At the MACE-MPA-0 (machine-learned potential) level, IrCo (space group C2/m, No. 12) shows a bulk modulus of 270 GPa.
At the PBE level, Sc3InN4 (space group Pm-3m) shows a bulk modulus of 183 GPa.
According to PET-OMAD-S (machine-learned potential), GaAlAsSb (space group Pmm2, No. 25) has a bulk modulus of 56 GPa.
According to PET-OMat-S (machine-learned potential), WMoN2 (space group Cm) has a bulk modulus of 351 GPa.
At the r2SCAN level, Ge₂N₂O (space group Cmc2₁, No. 36) shows a bulk modulus of 85 GPa.
Experimentally, PbS (Fm-3m) has a bulk modulus of 62.2 GPa (300 K). At the PBE level, rock salt PbS shows a bulk modulus of 52 GPa.
According to SevenNet-l3i5 (machine-learned potential), SrCaMo₂O₈ (space group I-4, No. 82) has a bulk modulus of 66 GPa.
At the SevenNet-0+D3(BJ) (machine-learned potential) level, LuTlAsCl (space group R3m, No. 160) shows a bulk modulus of 36 GPa.
According to PET-OMat-S (machine-learned potential), FeCo₃Ni₄B₄ (space group Amm2, No. 38) has a bulk modulus of 254 GPa.
At the CHGNet 0.3.0 (machine-learned potential) level, MgCoF₄ (space group Cmmm, No. 65) shows a bulk modulus of 68 GPa.
At the PBEsol level, chalcopyrite InGaSb₂ shows a bulk modulus of 47 GPa.
At the PBE level, cubic MgRbF₃ shows a bulk modulus of 65 GPa.